## In4TeSeS2 (Pm), two-dimensional crystal, thickness of 2 layers
DFT-LDA results
remark: doubtful
ionization potential (IP): 6.0 eV

## orthorhombic Al$_{2}$SiO$_{5}$(001) (Cmcm), 4.5 Å film
GGA-PBEsol results
ionization potential (IP): 5.3 eV

## ordered Sb$_{2}$S$_{0.5}$Se$_{2.5}$, nanosheet
GGA-PBEsol results
ionization potential (IP): 5.3 eV

## Sn3SSe5, sheet
WC results
remark: doubtful
ionization potential (IP): 5.8 eV

## orthorhombic Hg$_{2}$ZnTe$_{3}$(010) (Imm2), 20.6 Å film
PBE+D3 results
ionization potential (IP): 4.9 eV

## InGaAs2 (Cm), (010) surface, 8.3 Å film
r²SCAN+D3(BJ) results
ionization potential (IP): 5.2 eV

## cubic Cu$_{4}$OSe(110) (P$\bar{4}$3m), 6.6 Å film
PBEsol+D3 results
ionization potential (IP): 4.9 eV

## orthorhombic ordered Mg$_{0.25}$Zn$_{0.75}$S(100) (Pmn2$_{1}$), 3.8 Å film
GGA-PBEsol results
ionization potential (IP): 6.4 eV